Calculated properties

formula  symmetry  functional  result
Y$_2$O$_6$Se  I4$_1$/acd  DFT (r2SCAN)  nearest neighbours (Se–O) 1.66 Å; nearest neighbours (Y–O) 2.22 Å
Zr$_2$AcLiN$_4$  Cmcm  DFT (r2SCAN)  nearest neighbours (Li–N) 1.92 Å; nearest neighbours (Zr–N) 2.17 Å; nearest neighbours (Ac–N) 2.57 Å
C$_8$H$_{12}$N$_2$O$_6$  P2$_1$/c  r2SCAN+rVV10  nearest neighbours (H–N) 1.02 Å; nearest neighbours (C–H) 1.09 Å; nearest neighbours (C–O) 1.21 Å
Cs2Rb4Zn2O5  C2/m  DFT (r2SCAN)  nearest neighbours (Zn–O) 1.87 Å; nearest neighbours (Rb–O) 2.73 Å; nearest neighbours (Cs–O) 3.07 Å